Calculated properties

amorphous In-Ga-Zn oxide (In:Ga:Zn = 5:1:3), O atom (bonded to 2 In and 1 Ga; 2.54 Å from the defect) at interstitial H (charge +1; as a hydroxyl; nearest metals Ga at 2.5 Å, In at 2.6 Å, In at 2.6 Å, In at 2.9 Å and In at 3.1 Å) / DFT (r2SCAN) (remark: not checked against measurements; a learned potential made the glass; without the cell's charged background, about 0.2 eV higher per unit of positive charge; with the core hole its sign may differ) / initial-state contribution to the O 1s binding energy shift from the average over O atoms in the defect-free film: 0.16 eV / O 1s BE shift (initial state only, same atom, defective minus pristine): 0.05 eV
amorphous In-Ga-O with In:Ga = 2:1, In atom (bonded to 6 O; to 5 O without the defect; 3.74 Å from the defect) at an O vacancy holding one H (charge -1; as H on metal; the missing O was bonded to 2 In and 2 Ga; nearest metals In at 1.6 Å, In at 2.0 Å, Ga at 2.2 Å, Ga at 3.0 Å and Ga at 3.3 Å) / DFT (r2SCAN) (remark: not checked against measurements; a learned potential made the glass; it may ionize in a larger cell; metals trap two of the electrons, and in HSE06 such forms are almost never as stable as charge +1; includes a lasting rearrangement of the glass; without the cell's charged background, about 0.2 eV higher per unit of positive charge; with the core hole its sign may differ) / initial-state contribution to the In 1s binding energy shift from the average over In atoms in the defect-free film: -0.39 eV / In 1s BE shift (initial state only, same atom, defective minus pristine): -0.23 eV
bare Nb(110) following fluorine adsorption, 19.6 × 10¹⁴ cm⁻² F added, in-plane supercell area: 0.92 nm2 / rev-vdW-DF2//r²SCAN+rVV10 (remark: a rebuilt layer, which a real surface needn't reach; r2SCAN+rVV10 missed its lab check on level shifts) / Φ: 5.89 eV / Δφ vs. the unmodified surface: 1.17 eV
NbN (space group Fm-3m), compression ∥ [100], all other σij = 0 / DFT (r2SCAN) (remark: in r2SCAN the structure is unstable, or nearly so, even before it's strained) / separation of the niobium–nitrogen neighbours most extended by the load at 10% applied compressive strain: 2.258 Å / separation of the niobium–nitrogen neighbours most extended by the load at 12% applied compressive strain: 2.275 Å / separation of the niobium–nitrogen neighbours most extended by the load at 14% applied compressive strain: 2.295 Å / separation of the niobium–nitrogen neighbours most extended by the load at 16% applied compressive strain: 2.313 Å / separation of the niobium–nitrogen neighbours most extended by the load at 18% applied compressive strain: 2.346 Å / separation of the niobium–nitrogen neighbours most extended by the load at 20% applied compressive strain: 2.384 Å
bixbyite In2O3 (space group Ia-3), Mo on In's site next to a vacancy of In, charge +1, spin 1/2, on the In site with 6 O at a mean 2.18 Å and the In site with 6 O at a mean 2.19 Å, about C1 symmetry, nucleus: In with 6 O at 2.07 to 2.30 Å, 2.3 Å from the atom with the most spin / r²SCAN on HSE06 geometries (remark: this charge is never the stable one; the isotropic part lacks core polarization) / Fermi contact hyperfine parameter a of ¹¹⁵In: -167 MHz / axial hyperfine parameter b for indium-115 (with A∥ = a + 2b): -2.39 MHz
(0001)-oriented β-Si₃N₄ with surface concentrations of 6.0 × 10¹⁴ NH₂/cm² and 6.0 × 10¹⁴ NH/cm², W atom (in C8H20N3W; bonded to 3 N, and to N of the surface) of the adsorbed product of the step N-W(NtBu)2(NMe2)* + NH3 → N-W(NtBu)2(NH2)* + HNMe2 (earlier: W(NtBu)2(NMe2)2 binds at N-H and loses NMe2 as HNMe2), areal coverage of 0.67 per square nanometer / HSE06 ΔSCF on r²SCAN+rVV10 geometries (remark: its lab check passed, but had no case like this; its calibration, in a metal, may not carry over; the product may have lower forms; less sure for a transition metal in a compound) / W 4f7/2 core ionization energy (relative to the vacuum level of the surface with no adsorbate, calibrated using one experimental peak): 37.64 eV
MgZnO₂:Ge (space group Pmc2₁) with Ge substituting 6.25% of Zn, [Ge_Zn] = 1.3×10²¹ cm⁻³, ordered alloy, periodic neutral dopants, undoped r2SCAN lattice, site symmetry m, no SOC / DFT (r2SCAN) (remark: not checked against measurements; another form is close in energy, and other methods may prefer it) / calculated ⟨EIB⟩ − EV of the lowest gap impurity band: 0.17 eV / calculated lower edge of the lowest in-gap impurity band relative to the VBM: 0.07 eV / calculated upper edge of the lowest in-gap impurity band above the VBM: 0.23 eV / filling fraction of the lowest-lying in-gap impurity band: 100 % / Ge weight of the lowest impurity band in the band gap: 7 % / percentage of the lowest in-gap impurity band on the neighbors of Ge: 20 %
single-layer TiOI₂ with the NbOI₂-type structure, zero polar displacement, clamped to the polar-phase cell / DFT (PBEsol) (remark: not checked against measurements; rough, as the gap is nearly or fully closed; the gap closes away from the polar form, so it's sensitive to the k-mesh) / E_rel (reference: polar structure): 84.11 meV per 8-atom cell
cubic Y₂O₃, N–vacancy complex (N(O)–V(Y)), charge 0, spin 1, on the Y site with 6 O at a mean 2.28 Å, about C1 symmetry, nucleus: Y with 5 O at 2.18 to 2.31 Å and 1 N at 2.75 Å, 2.75 Å from the atom with the most spin / DD-PBE0 on HSE06 geometries (remark: the isotropic part lacks core polarization) / ⁸⁹Y isotropic hyperfine coupling constant: -4.88 MHz / A_dip(⁸⁹Y) (A∥ = A_iso + 2A_dip): -1.05 MHz
Ta/Li co-substituted rutile TiO₂ (3 Ta and 1 Li per 16 f.u., each replacing one Ti), energetically most favorable arrangement found, stress-free monoclinic cell (Cm), referred to ideal rutile axes with a ≤ b / r²SCAN+rVV10 (remark: not checked against measurements; the rutile cell can't hold a distortion that may lower it; functionals disagree on how polar it is; undoped rutile TiO2 comes out much too soft; includes local shifts around the defects) / average Ti polar off-centering along a: 0.009 Å / average polar displacement of Ti along b: 0.009 Å / average Ti polar off-centering along c: 0.022 Å
MeOH adsorbed on hydroxylated α-Al2O3(0001), with 5.1 terminal OH and 5.1 bridging OH per nm², adsorbed without dissociation, 0.73/nm² / r²SCAN+rVV10 (remark: a bond of the surface opens) / shortest adsorbate–surface O–Al distance: 1.97 Å / shortest hydrogen bond (O-H···O), adsorbate H to acceptor: 1.96 Å / largest Δr(C–O) upon adsorption: 0.027 Å / largest Δr(O–H) upon adsorption: 0.027 Å / largest Δr(C–H) upon adsorption: -0.009 Å
amorphous In-Zn-O with In:Zn = 1:1, In atom (bonded to 6 O; 3.31 Å from the defect) at interstitial H (charge -1; as a hydroxyl; nearest metals Zn at 2.3 Å, Zn at 2.5 Å, In at 2.8 Å, Zn at 3.3 Å and In at 3.3 Å) / DFT (r2SCAN) (remark: not checked against measurements; a learned potential made the glass; it may ionize in a larger cell; metals trap two of the electrons, and in HSE06 such forms are almost never as stable as charge +1; without the cell's charged background, about 0.2 eV higher per unit of positive charge; with the core hole its sign may differ) / initial-state contribution to the In 1s binding energy shift from the average over In atoms in the defect-free film: -0.43 eV / In 1s BE shift (initial state only, same atom, defective minus pristine): -0.09 eV
MoO₂I₂* → MoOI₂* + O* on Mo(110) precovered with 10.7 CO/nm², periodic surface cell of 1.12 square nanometres / rev-vdW-DF2 (remark: the saddle has no imaginary mode on a rigid slab) / dTS(Mo-O), breaking bond: 3.14 Å / total net Bader charge of the adsorbed species in the TS geometry: -0.94 e / zero-point energy correction to the forward activation energy: -0.01 eV
adjacent Nb_Mo–O_Se complex in free-standing monolayer 2H-MoSe₂ / r²SCAN+rVV10 (remark: a lower bound, as the guest's own compounds aren't counted; not checked against measurements) / E_f(X⁰) under Mo-rich conditions (μ_Nb from bulk bcc Nb, μ_O from gas-phase O₂): -3.38 eV / E_f(X⁰) under Se-rich conditions (μ_Nb from bulk bcc Nb, μ_O from gas-phase O₂): -4.41 eV
ZnSe (F-43m) with N on 3.12% of the Se sites (6.9×10²⁰ cm⁻³), periodic array of neutral dopants, at the undoped r2SCAN lattice, no spin-orbit coupling / HSE06 on r²SCAN geometries (remark: this method missed its lab check) / calculated ΔEg on doping (host-like band edges): -0.154 eV
monoclinic ZrO2 (space group P21/c), C on O's site next to Ti on Zr's site, charge -1, spin 1/2, on the O site with 4 Zr at a mean 2.21 Å, about C1 symmetry, nucleus: Ti with 6 O at 1.91 to 2.42 Å and 1 C at 1.99 Å, part of the defect, 1.99 Å from the atom with the most spin / r²SCAN on HSE06 geometries (remark: not checked against measurements; this charge is never the stable one) / quadrupole coupling constant eQV_zz/h for titanium-47: -50.7 MHz
reaction Si₂H₆* → SiH₃SiH₂* + H* on Si-terminated CoSi₂(111) precovered with 0.7 iPr-dad per nm², 1.49 nm² cell, iPr-dad: 1,4-diisopropyl-1,4-diazabutadiene / harmonic transition-state theory on r²SCAN+rVV10//rev-vdW-DF2 (remark: the same calculation in rev-vdW-DF2 missed its lab check on clean surfaces' barriers) / log10 k_fwd (s⁻¹) at 200 °C: 8.6 / log10 k_fwd (s⁻¹) at 300 °C: 9.2 / log10 k_fwd (s⁻¹) at 400 °C: 9.6 / log10(k_rev/s⁻¹) at 300 °C, per site at unit coverages: -2.2 / log10 of the reactive sticking probability at 300 °C, assuming no blocking by the layer: -2.3
ferroelectric orthorhombic HfO₂, N–H complex (N(O)–Hᵢ), charge -1, spin 1/2, on the O site with 3 Hf at a mean 2.10 Å, about C1 symmetry, nucleus: Hf with 7 O at 2.06 to 2.22 Å, 3.54 Å from the atom with the most spin / PBEsol on HSE06 geometries (remark: this charge is never the stable one; the electron may be partly the host's own) / atomic spin population (Voronoi partitioning): 0.029 electrons
BiSbTe₃ (space group P2/m), Bi-site Nb (Nb(Bi)), chemically ordered alloy / r²SCAN+rVV10 with HSE06 band edges (remark: an unsure finite-size correction; a charge may not be stable; this method missed its lab check on levels) / zero-phonon transition energy for hole capture by the q = 0 defect: 0.33 eV / E_rel (h⁺ capture at q = 0): 0.10 eV / emission linewidth at room temperature for hole capture by the 0 charge state: 0.17 eV
Ge(110) surface with Cl termination, neutral Pb atom on Ge's site, 1.36 nm² simulation cell / RPBE//r²SCAN+rVV10 (remark: r2SCAN+rVV10 missed its lab check; includes the strain of a crowded layer) / energy change on moving the atom from the sixth layer to the top layer: -0.14 eV / total-energy difference E_2nd layer − E_6th layer: -0.19 eV / 6th-to-3rd-layer segregation energy, negative when segregation is favoured: -0.09 eV / segregation energy from layer 6 to layer 4, negative if favorable: -0.06 eV
amorphous SiO2 with 4.1 OH per nm², reaction O-H* + O-GeCl3* → (O)2GeCl2* + HCl (later ligand exchange; following O-H* + GeCl4 → O-GeCl3* + HCl; the grafted Ge is bonded to one O of the surface), 1.45 nm² cell / ωB97M-V//r²SCAN+rVV10 with a CCSD(T) cluster correction (remark: not checked against measurements; one patch of a glass that a learned potential made) / net reaction energy to the desorbed, separated products: 0.62 eV / reaction energy with products still adsorbed: 0.36 eV / energy of desorption of the gaseous product: 0.26 eV
gaseous CHClBrI, name: bromochloroiodomethane / G0W0@ωB97X-D3(BJ)//ωB97X-D3(BJ) / binding energy of occupied level 7, counted from the highest, with levels of like energy grouped: 15.1 eV / binding energy of occupied level 8, counted from the highest, with levels of like energy grouped: 16.3 eV
h-BN (space group P63/mmc), C on B's site next to Mg on B's site, at the measured lattice, charge +1, C1 symmetry / DFT (PBEsol) / smallest bond length r(C–N) at the defect centre: 1.310 Å
intermediate of the gas-phase ligand exchange AlH(C2H5)2 + AlH3 → AlH2(C2H5) + AlH2(C2H5), spin multiplicity 1, containing both the breaking and the forming bonds / ωB97X-D3(BJ) / entropy change from the isolated reactants at 298 K and 1 bar: -162.5 J/(mol K) / interatomic distance of the additional Al···Al contact between the reactants: 2.56 Å / Mayer bond order for the extra Al-Al bond linking the two reactants: 0.30 / Hirshfeld fragment charge (first reactant): 0.07 e